Calculated properties

| formula | space group | method | phonon-limited resistivity at 300 K [μΩ cm] |
|---|---|---|---|
| Pd5Hg3 | Cmmm | r2SCAN meta-GGA | 4.6 |
| TaVRe2 | Fm-3m | r2SCAN meta-GGA | 11.8 |
| RbZr3C2O2 | P3m1 | r2SCAN meta-GGA | 22.4 |
| Pd2B | Pnnm | DFT (PBEsol) | 10.9 |
| Li4H | Pm-3m | DFT (PBEsol) | 38.4 |
| Ni3Cd2S2 | R-3m | DFT (PBEsol) | 15.9 |
| NiSi2P3 | Imm2 | r2SCAN meta-GGA | 34.3 |
| La2PI2 | P-3m1 | r2SCAN meta-GGA | 55.1 |